Simulation summary

r²SCAN gives CaLa$_3$Sn$_2$ (Ibam, orthorhombic) a plasma frequency of 1.57 eV, an rms Fermi velocity ⟨v_F²⟩^(1/2) of 2.86 ×10⁵ m/s, a product of electrical resistivity ρ and carrier mean free path λ of 61.2 ×10⁻¹⁶ Ω m², a min. plasma freq. of 1.04 eV, a maximum plasma frequency of 1.97 eV and a ρλ along the most favorable axis of 41.2 ×10⁻¹⁶ Ω m².
r²SCAN predicts that Y$_5$Rh$_3$ (P$\bar{1}$, triclinic) has a plasma frequency of 1.89 eV, an rms Fermi velocity ⟨v_F²⟩^(1/2) of 2.07 ×10⁵ m/s, a product of electrical resistivity ρ and carrier mean free path λ of 31.2 ×10⁻¹⁶ Ω m², a min. plasma freq. of 1.75 eV, a maximum plasma frequency of 1.99 eV and a ρλ along the most favorable axis of 28.6 ×10⁻¹⁶ Ω m².